[PBEsol on r2SCAN geometries] TaSi2 in P6222, Mn on Ta's site, rich limits set by the pure elements or spontaneous vacancies, ignoring other compounds (remark: not checked against measurements): defect formation energy of dissolved Mn, Ta-rich chemical potentials, bulk Mn reference = 1.28 eV, defect formation energy of dissolved Mn, Si-rich chemical potentials, bulk Mn reference = -0.47 eV
[r2SCAN+rVV10] single Br atom on freestanding graphene with a pore formed by removing one C₆ ring and replacing the 6 edge atoms with N, where it lands: perpendicular distance to the sheet mid-plane = 2.18 Å, net Bader charge of bromine = -0.15 e, magnetic moment in the PAW sphere of Br = 0.54 μB, smallest separation between the guest bromine and any nitrogen atom of the host sheet = 2.62 Å, maximum displacement d_max of any atom in the sheet = 0.08 Å, total spin moment Ms = 1 Bohr magnetons
[r2SCAN meta-GGA] Cu in Fm-3m, Zr on Cu's site at the coherent twin boundary on (111) (remark: not checked against measurements): segregation energy at the site closest to the fault plane (negative = bound) = 0.006 eV, E_seg at the most stable site near the fault, negative for binding = -0.023 eV
[r2SCAN ΔSCF on r2SCAN+rVV10 geometries] clean monoclinic HfO2(001) slab, Cl atom (bonded to Mo) of intact adsorbed MoO2Cl2, coverage 0.95 per nm² (remark: its lab check passed, but had no case like this; the surface is metastable, as it has a lower form; partly dissociated, with a bond stretched by over 18%; at best metastable, as a reacted form is lower; a bond of the surface opens): Cl 2p3/2 core-level binding energy (CLBE, from the surface's pre-adsorption vacuum level, aligned to one measured peak) = 203.85 eV
[r2SCAN-D4//PBE0-D3(BJ)] gas-phase reaction ReO3Me → ReO3 + Me: bond strength as the dissociation enthalpy at T = 298 K = 327.6 kJ/mol
[PBE0-D3(BJ)//ωB97X-D3(BJ)] gaseous GaHCl2, name: dichlorohydridogallium (remark: not checked against measurements): adiabatic IE = 10.75 eV, electron affinity (vertical) = 0.21 eV, EA_adiab = 1.31 eV, vertical detachment energy of the anion = 2.49 eV
[r2SCAN meta-GGA] Cl substituting for Cu at the metastable form of the coincidence interface of Al-terminated θ-CuAl2(001) with N-terminated WC-type TaN(0001), one solute atom per 1.08 nm², matched at 3:15 surface cells, rotated by 15°, TaN strained by 0.1% and -3.7% (remark: not checked against measurements; an idealized interface, with no sites tried inside the TaN; the clean interface may be only metastable; a lower structure may exist; the solute relaxes over 1 Å off that site): minimum segregation energy over all sites, relative to a substitutional site in bulk CuAl2 (negative if bound) = -2.67 eV
[PBEsol ΔSCF on r2SCAN+rVV10 geometries] bare RuAl(110), O atom (bonded to 2 H, and to Ru of the surface) of intact adsorbed H2O, coverage 1.00 per nm² (remark: its lab check passed, but had no case like this): O 1s core-level binding energy relative to EF (calibrated against one experimental peak) = 533.46 eV
[HISS] alpha-germanium, monovacancy, net spin 2 μB at charge -2 and 1 μB at charge -3 (remark: the spin is unsure; such values missed their lab check): ΔE_rel at q = -2, initial geometry q = -3 = 0.09 eV, Huang–Rhys factor on the q = -2 potential energy surface, starting from the q = -3 structure = 9.4, effective phonon frequency ħΩ for charge state -2 in the -2/-3 configuration coordinate diagram = 9 meV, ΔE_rel at q = -3, initial geometry q = -2 = 0.11 eV, Huang–Rhys factor on the q = -3 potential energy surface, starting from the q = -2 structure = 9.7, effective phonon frequency ħΩ for charge state -3 in the -2/-3 configuration coordinate diagram = 12 meV
[ωB97M-V//ωB97X-D3(BJ)] gaseous Zr(MeCp)2(OMe)⁺, cation of: methoxobis(methylcyclopentadienyl)zirconium: spin multiplicity of the ground state = 1
[rev-vdW-DF2] HF adsorbed on Si-terminated C49-TiSi2(021) (axes a < c < b) (remark: this method missed its lab check): adsorption energy E_ads (negative = bound) = -0.25 eV
[GGA-PBEsol] tungsten disilicide in I4/mmm, no. 139, randomly located silicon vacancy defects (V_Si), 3.2 per 100 lattice sites, or 5% of the Si sites: root mean square deviation (RMSD) of atomic positions from the lattice sites = 0.06 Å, largest principal strain against the perfect crystal at equal volume (in any cell, uncertain by up to 2 points) = 1.1 %